Simulation summary

Formula; Symmetry; System; Theory; Remark; Result
hydroxylated (001) face of monoclinic-phase HfO2 with bridge-bonded OH at an areal density of 7.6 nm⁻²; -; "band of the antisymmetric Hf-O stretch of O bonded to three Hf (the 3rd highest in wavenumber of 3 such; one mode per cell) at the reacting site before the step O-H* + (O)2HfCl2* → (O)3HfCl* + HCl (earlier: HfCl4 binds at O-H and loses Cl as HCl, then the grafted group loses Cl as HCl to another O-H; one surface proton had also moved), slab model with a cell area of 1.1 nm²"; PBEsol; "not checked against measurements; less sure, as it couples to atoms that were held"; I_IR per cell (E ⊥ surface) 0.4 km/mol
an adatom of Ge on free-standing monolayer 2H-MoTe2; -; -; r2SCAN+rVV10; not checked against measurements; formation energy when neutral (from diamond-structure Ge) 2.73 eV
amorphous ternary oxide containing gallium and zinc in a mole ratio of 5 to 1; -; "O atom (bonded to 3 Ga and 1 Zn; 3.32 Å from the defect) at an O vacancy (charge +2; the missing O was bonded to 3 Ga; nearest metals Ga at 2.2 Å, Ga at 2.5 Å, Ga at 2.6 Å, Ga at 3.1 Å and Zn at 3.1 Å)"; HSE06 on r2SCAN geometries; "such values missed their lab check; a learned potential made the glass"; ¹⁷O NMR quadrupolar coupling parameter C_Q 2.94 MHz
the reaction TiCpCl3* + SiCl3* → TiCpCl2* + SiCl4* on Si/Ti-terminated Ti5Si3(0001); -; -; harmonic transition-state theory on optB88-vdW//rev-vdW-DF2; "the same calculation in rev-vdW-DF2 missed its lab check on barriers; the program warned about an electronic state; an adsorbate's ring lies on the surface, and has nearly left its metal; close to its periodic image, so may depend on the cell's size; only an estimate, as no saddle converged"; 300 °C reverse rate constant per site at unit coverages, log10(k/s⁻¹) -2.9
manganese grain-boundary diffusion along the CSL Σ5 (310)[001] symmetric tilt boundary in face-centred cubic iridium; -; -; RPBE; the same calculation in r2SCAN missed its lab check; diffusion barrier of the Mn interstitial or interstitialcy along [1-30] 1.18 eV
amorphous ternary oxide containing gallium and zinc in a mole ratio of 2 to 1; -; "O atom (neighbours Ga at 1.81 Å (which has 4 O), Ga at 1.85 Å (4 O), Ga at 2.17 Å (4 O); 2.59 Å from the defect) at an O vacancy with one H 2.6 Å away (charge -1; as H on metal; the missing O was bonded to 3 Ga; the metals nearest to the vacant site are Ga at 1.4 Å, Ga at 1.6 Å, Ga at 2.2 Å, Ga at 3.4 Å and Zn at 3.4 Å)"; r2SCAN ΔSCF; "not checked against measurements; a learned potential made the glass; metals trap two of the electrons; without the cell's charged background, about 0.2 eV higher per unit of positive charge"; O 1s XPS binding energy shift vs. the mean over O atoms in the defect-free film -0.20 eV
free-standing (011) slab of polar orthorhombic (Pca21) Hf0.5Zr0.5O2 with 8 cation layers; -; polar axis: c, ordering: alternate Hf/Zr planes, surface substitution: O → 2 F, count on each face: 3 per 37 Å² cell; r2SCAN+rVV10; not checked against measurements; vacuum level (VL) offset of the +P face with respect to the −P face -0.36 eV
redox couple [GeF2(OH)2(H2O)2] + 2 H⁺ + 2 e⁻ ⇌ [GeF2(H2O)] + 3 H2O (aq); -; -; ωB97M-V/C-PCM//B3LYP-D4 with no outer waters; the same calculation in ωB97M-V/SMD missed its lab check; standard half-cell reduction potential versus SHE 0.04 V
Ti₁ on 3% biaxially strained (tensile) monolayer WSe2; -; -; HSE06//r2SCAN+rVV10; the same calculation in r2SCAN+rVV10 missed its lab check on barriers; hopping diffusion barrier E_hop along the lowest-barrier direction 0.419 eV
OH on clean tetragonal SrTiO3(001) with an outermost SrO layer; -; adsorbed as the whole molecule, 0.83 per square nanometre; r2SCAN+rVV10; the real surface's reconstruction is left out; "shortest O-Sr bond length between adsorbate and surface 2.52 Å; maximum adsorption-induced O–H bond length change -0.012 Å"
amorphous In-Ga-Zn oxide (In:Ga:Zn = 2:1:2); -; "In atom (with a share of the trapped electrons; neighbours O at 2.08, 2.15, 2.32, 2.33 and 2.47 Å; nearest metal In at 3.04 Å; 1.84 Å from the defect) at an O vacancy with one H 2.3 Å away (charge -1; as H on metal; the missing O was bonded to 2 In and 1 Zn; the metals nearest to the vacant site are In at 1.6 Å, In at 1.8 Å, Zn at 2.3 Å, Zn at 2.8 Å and Zn at 3.3 Å)"; r2SCAN ΔSCF; "not checked against measurements; a learned potential made the glass; metals trap two of the electrons, and in HSE06 such forms are almost never as stable as charge +1; without the cell's charged background, about 0.2 eV higher per unit of positive charge"; In 3d XPS binding energy shift vs. the mean over In atoms in the defect-free film -0.36 eV
Ga7AlAs8; F-43m; Ir on Ga's site, an ordered alloy, on the 4a site with 4 As neighbours at a mean 2.46 Å; DD-RSH-CAM; "spin-orbit coupling matters here, and is left out; less sure for a partly filled d or f shell"; "(+/0) CTL above the VBM 0.70 eV; (+/0) CTL below the CBM 1.01 eV; (0/-) CTL above the VBM 0.99 eV; (0/-) CTL below the CBM 0.72 eV"